First-principles data

According to PBEsol, EuTeS3 (R3c) has a ΔE(f → empty bands) in the Hubbard-I limit of 1.5 eV.
At the r2SCAN+rVV10 level, B3O4Cl (C2) shows a bulk modulus of 28 GPa.
In experiments on AlPO4 (phase not stated), the formation enthalpy is -1733.8 kJ/mol, or -2.9949 eV/atom (single crystal, 298 K). At the r²SCAN level, AlPO4 (I23) shows a ΔHf of -2.84 eV atom⁻¹.
At the r2SCAN+U level, Na2NiAlO4 (P2/m) (remark: the magnetic order is undecided) shows a net magnetization of 0.12 μB per atom.
At the r²SCAN level, Ba3Al4 (Immm) shows a net magnetization of 0.10 μB per atom.
At the r²SCAN level, LaCuO3 (Imma) shows a maximum atomic magnetic moment μ_max of 0.71 μB, a Js of 0.00 T and a lowest energy among non-FM spin configurations, referenced to FM of -90 meV per magnetic atom.
According to r²SCAN, Pd5InAs (P4/mmm) has a net magnetization of 0.00 μB per atom.
At the HSE06 level, Ti2GeO6 (C2/m) shows a calculated Eg of 3.91 eV.
According to r2SCAN+U with independent particles and HSE06's gap, at 589 nm, FeS2O6F2 (C2) (gap: HSE06, wavelength: 589, thickness: 500) has a sub-direct-gap refractive index n(589 nm) of 1.57 and an optical birefringence at λ = 589 nm (provided ħω is below the direct bandgap) of 0.047.
According to r²SCAN, Ta2SiTe2 (R3m) has a net magnetization of 0.00 μB per atom.
At the HSE06 level, Rb2PtH2 (I4/mmm) shows a calculated Eg of 2.03 eV.
At the r²SCAN level, U2CoOs (C2) shows an average volume per atom of 16.8 Å³ per atom.
At the HSE06+D3 level, 4H-SnS2 (P63mc) shows a net magnetization of 0.00 μB per atom.
At the r2SCAN+rVV10 level, Pb2(SeO4)F2 (C2/c) shows a bulk modulus of 72 GPa.
According to r²SCAN, Sc3OsBe3Si2 (P-62m) has a net magnetization of 0.00 μB per atom.
Measurements on Al2CO (wurtzite type, P63mc) find a density of 3.09 g/cm³ (X-ray density, x-ray diffraction). According to PBE, Al2CO (Pna21) has a mass per unit volume of 2.98 g cm⁻³, an E_hull (compound itself excluded from the hull) of 77 meV/atom and an energy of cohesion of 5.70 eV atom⁻¹.
According to the RPA on formation and cohesion (on PBEsol's orbitals), perovskite CaSnO3 (remark: from white Sn) has a RPA-calculated E_form of -2.49 eV atom⁻¹.
At the r²SCAN level, Si3ON3H (P21) shows a ΔHf of -1.41 eV atom⁻¹.
According to r²SCAN, RbBaGdH6 (P-6) has a maximum atomic magnetic moment μ_max of 6.85 μB, a Js of 0.00 T and a lowest energy among non-FM spin configurations, referenced to FM of -3 meV per magnetic atom.
According to r2SCAN+U, LiMoF4 (P2/c) has a mass per unit volume of 4.24 g cm⁻³.
According to PBEsol+U+V, CaMgFeF6 (P312) has a fraction of d character at the top of the valence band in PBEsol+U+V of 87 %, an average Hubbard interaction ⟨U⟩ by the linear-response (LR) method of 6.23 eV and a linear-response inter-site V averaged over the ligands of 1.33 eV.
According to r²SCAN, NaMnGe (P63/mmc) has a maximum atomic magnetic moment μ_max of 4.13 μB, a Js of 0.86 T, an abs(P(EF)) of 83 % and a lowest energy among non-FM spin configurations, referenced to FM of 90.4 meV per magnetic atom.
According to r²SCAN, Mg3MnO4 (Pm-3m) has a net magnetization of 0.00 μB per atom.
At the r²SCAN level, Ba2MnZn2As2O2 (I4/mmm) shows a ΔHf of -1.55 eV atom⁻¹.
According to r²SCAN, VO(OH) (Pnma) has an average volume per atom of 8.7 Å³ per atom.
Measurements on CuAlSe2 (I-42d) find a band gap of 2.67 eV (direct). According to HSE06, chalcopyrite CuAlSe2 (I-42d) has a calculated Eg^dir of 2.33 eV.
At the r2SCAN+rVV10 level, inverse perovskite Sr3GeO (Pnma) shows a net magnetization of 0.00 μB per atom.
According to r2SCAN+rVV10, Cs6OTeBr2 (R3) has a mass per unit volume of 4.04 g cm⁻³ and an energy of cohesion of 2.81 eV atom⁻¹.
According to r²SCAN, Li2VBeH6 (P21) has a net magnetization of 0.00 μB per atom.
According to r2SCAN+U, Mg3Ni2F12 (Cmmm) has a maximum atomic magnetic moment μ_max of 0.92 μB, a Js of 0.00 T and a lowest energy among non-FM spin configurations, referenced to FM of -1 meV per magnetic atom.
At the HSE06 level, Si2O3ClF (Pmn21) shows a calculated Eg of 7.47 eV.
According to r²SCAN, Li3ScIrO6 (C2) has a ΔHf of -2.04 eV atom⁻¹.